First-principles data

According to r2SCAN meta-GGA, silver on the zirconium site (AgZr) in zirconium diboride [P6/mmm, no. 191] (remark: not checked against measurements; may not be converged with the cell's size) has a solution energy (against bulk Ag and bulk Zr) of 5.96 eV.

According to r2SCAN meta-GGA, zinc on the nitrogen site (ZnN) in tantalum nitride (Ta$_{4}$N$_{5}$) [I4/m, no. 87] (most favorable crystallographically distinct site) (remark: not checked against measurements) has a solution energy (against bulk Zn and N2) of 4.22 eV.

According to PBEsol on r2SCAN geometries, interstitial Sn in Nb4N3 [I4/mmm] (remark: not checked against measurements) has a solution energy (against bulk Sn) of 7.25 eV.

According to RPBE on r2SCAN geometries, V on W's site in W [Pm-3n] (the lowest of the inequivalent sites) (remark: not checked against measurements) has a solution energy (against bulk V) of -0.23 eV.

At the RPBE on r2SCAN geometries level, germanium on the silicon site (GeSi) in palladium silicide [P-62m, no. 189] (lowest-energy inequivalent site, rich limits bounded by the elemental phases or spontaneous vacancy formation, competing compounds not considered) (remark: not checked against measurements) shows a solution energy (Pd-rich, Ge from bulk Ge) of -1.63 eV and a solution energy (Si-rich, Ge from bulk Ge) of 0.36 eV.

According to RPBE on r2SCAN geometries, iridium on the silicon site (IrSi) in rhodium silicide [Pnma, no. 62] (remark: not checked against measurements; may not be converged with the cell's size) has a solution energy (against bulk Ir and bulk Si) of 3.47 eV.

According to PBEsol on r2SCAN geometries, interstitial gallium ($\mathrm{Ga_{i}}$) in dimolybdenum carbide [Pbcn, no. 60] (remark: not checked against measurements) has a solution energy (against bulk Ga) of 4.50 eV.

At the PBEsol on r2SCAN geometries level, interstitial iridium ($\mathrm{Ir_{i}}$) in tantalum hemicarbide [P-3m1, no. 164] (remark: not checked against measurements) shows a solution energy (against bulk Ir) of 5.15 eV.

At the optB86b-vdW on r2SCAN geometries level, interstitial rhenium ($\mathrm{Re_{i}}$) in titanium silicon carbide [P6$_{3}$/mmc, no. 194] (remark: not checked against measurements) shows a solution energy (against bulk Re) of 1.93 eV.

At the RPBE on r2SCAN geometries level, manganese on the iridium site (MnIr) in iridium oxide [P4$_{2}$/mnm, no. 136] (chemical potentials bounded by the elemental phases or spontaneous vacancy formation, competing compounds not considered) (remark: not checked against measurements) shows a solution energy (Ir-rich, Mn from bulk Mn) of -2.58 eV and a solution energy (O-rich, Mn from bulk Mn) of -4.41 eV.

At the HSE06 on r2SCAN geometries level, a single interstitial Co atom in a-Hf$_{2}$Si$_{2}$O$_{5}$N$_{2}$ (q = +1, E$_{F}$ = E$_{g}$/2 above the VBM, average of the lowest-energy sites of all cells) (remark: not checked against measurements; a learned potential made the glass) shows a solution energy (against a free Co atom) of -2.59 eV.

According to PBEsol on rescaled r2SCAN geometries, Ar at a vacancy trap on the Al sublattice of Ir-Al compound IrAl [Pm-3m, no. 221] (Ar surrounded by 8 Ir and 6 Al, including the cost of creating the vacancy, relative to gas-phase Ar and pure elemental Al) (remark: not checked against measurements; the real crystal is probably full of vacancies, unlike this ideal one) has a solution energy (without zero-point energy) of 8.22 eV and a solution energy (with zero-point energy from r2SCAN) of 8.27 eV.

According to r2SCAN+rVV10 on r2SCAN geometries, an extra Zn atom in amorphous La2Si2O7 (charge 0, mean over cells' lowest sites) (remark: not checked against measurements; a learned potential made the glass) has a solution energy (against bulk Zn) of 1.53 eV and a solution energy (against a free Zn atom) of -0.16 eV.

At the RPBE on rescaled r2SCAN geometries level, O trapped at a vacancy of Zr in ZrC [Fm-3m] (O next to 5 Zr, host C displaced off the lattice sites, including the vacancy's formation, O taken from O2 gas, removed Zr referred to the pure element) (remark: not checked against measurements) shows a solution energy (without zero-point energy) of 2.26 eV and a solution energy (with zero-point energy from r2SCAN) of 2.29 eV.

According to PBEsol on r2SCAN geometries, an extra Co atom in amorphous ZrO2 (charge +3, Fermi level at mid-gap, mean over cells' lowest sites) (remark: not checked against measurements; a learned potential made the glass) has a solution energy (against bulk Co) of 1.38 eV and a solution energy (against a free Co atom) of -4.44 eV.

At the r2SCAN meta-GGA level, interstitial beryllium ($\mathrm{Be_{i}}$) in tantalum [Im-3m, no. 229] (remark: not checked against measurements) shows a solution energy (against bulk Be) of 2.47 eV.

According to r2SCAN meta-GGA, interstitial oxygen ($\mathrm{O_{i}}$) in titanium carbide [Fm-3m, no. 225] (lowest-energy site, O kicks out C and occupies its site, O coordinated by 6 Ti and 1 C, host C displaced off-lattice, O referenced to gas-phase O$_{2}$) (remark: not checked against measurements) has a solution energy (without zero-point energy) of -1.15 eV and a solution energy (with zero-point energy) of -1.13 eV.

At the RPBE on r2SCAN geometries level, beryllium on the niobium site (BeNb) in diniobium nitride [P-31m, no. 162] (remark: not checked against measurements) shows a solution energy (against bulk Be and bulk Nb) of 2.19 eV.

At the r2SCAN+rVV10 on r2SCAN geometries level, an extra Au atom in organosilicate glass (SiCOH), CH$_{2}$ bridge fraction 25% (q = +3, E$_{F}$ = E$_{g}$/2 above the VBM, average of the lowest-energy sites of all cells) (remark: not checked against measurements; the glass is a bond-switching model) shows a solution energy (against bulk Au) of 9.75 eV and a solution energy (against a free Au atom) of 5.93 eV.

According to r2SCAN+rVV10 on rescaled r2SCAN geometries, P at a vacancy trap on the V sublattice of vanadium disilicide [P6$_{2}$22, no. 180] (P coordinated by 8 Si and 4 V, one Si displaced from its own site onto the V sublattice, vacancy formation energy included, P supplied by PH$_{3}$ with H$_{2}$ released, removed V referenced to elemental V) (remark: not checked against measurements) has a solution energy (without zero-point energy) of 4.23 eV and a solution energy (with zero-point energy from r2SCAN) of 4.05 eV.

At the r2SCAN+rVV10 on r2SCAN geometries level, interstitial Mo in densified vitreous SiO$_{2}$ (q = +2, E$_{F}$ = E$_{g}$/2 above the VBM, average of the lowest-energy sites of all cells) (remark: not checked against measurements; the glass is a bond-switching model) shows a solution energy (against bulk Mo) of 4.48 eV and a solution energy (against a free Mo atom) of -1.51 eV.

According to RPBE on rescaled r2SCAN geometries, interstitial B in MoP [P-6m2] (most stable site, B next to 3 P and 6 Mo, B taken from α-rhombohedral B) (remark: not checked against measurements) has a solution energy (without zero-point energy) of 2.36 eV.

According to optB86b-vdW on r2SCAN geometries, nickel on the nitrogen site (NiN) in tantalum nitride (Ta$_{5}$N$_{6}$) [P6$_{3}$/mcm, no. 193] (remark: not checked against measurements) has a solution energy (against bulk Ni and N2) of 3.13 eV.

According to optB86b-vdW on r2SCAN geometries, lithium on the aluminum site (LiAl) in Mo-Al compound Mo$_{3}$Al [Pm-3n, no. 223] (chemical potentials bounded by the elemental phases or spontaneous vacancy formation, competing compounds not considered) (remark: not checked against measurements) has a solution energy (Mo-rich, Li from bulk Li) of 1.06 eV and a solution energy (Al-rich, Li from bulk Li) of 1.97 eV.